First-principles data

Within r²SCAN+rVV10, a (101)-oriented surface of Zn11La3 in Immm, no. 71 is found to have a specific surface energy of 1.3 J m-2.
Within HSE06 hybrid DFT, Hg5Te4S in I-4, no. 82 is found to have a calculated bandgap of 0.0 eV.